r²SCAN+rVV10 predicts that orthorhombic NaAgTe (space group Pnma) has a shear modulus of 17 GPa and a Young's modulus of 45 GPa.
r²SCAN predicts that LaGdO2 (space group I41/amd) has a shear modulus of 73 GPa and a Young's modulus of 187 GPa.
r²SCAN+rVV10 predicts that tetragonal BaCuSe2 (space group P4/nmm) has a shear modulus of 21 GPa and a Young's modulus of 55 GPa.
r²SCAN predicts that orthorhombic HfZrCuSi4 (space group Cmcm) has a shear modulus of 100 GPa and a Young's modulus of 241 GPa.
r²SCAN+D4 gives rhombohedral Ag2PtF6 (space group R-3) a shear modulus of 7 GPa and a Young's modulus of 20 GPa.
r²SCAN gives orthorhombic Cs3BaEu4Mo8O32 (space group F222) a shear modulus of 19 GPa and a Young's modulus of 50 GPa.
r²SCAN gives Ba3Ga3NbSi2O14 (space group P321) a shear modulus of 48 GPa and a Young's modulus of 124 GPa.
r²SCAN predicts that triclinic Ca12IrV7O32 (space group P1) has a shear modulus of 31 GPa and a Young's modulus of 82 GPa.
r²SCAN gives ThZr5N5 (space group C2/m) a shear modulus of 106 GPa and a Young's modulus of 271 GPa.
r²SCAN gives tetragonal Li3Ag2 (space group P4/mmm) a shear modulus of 10 GPa and a Young's modulus of 26 GPa.
r²SCAN predicts that MnTi16Sn3O40 (space group P1) has a shear modulus of 103 GPa and a Young's modulus of 262 GPa.
r²SCAN gives orthorhombic NbFeAl (space group Amm2) a shear modulus of 99 GPa and a Young's modulus of 245 GPa.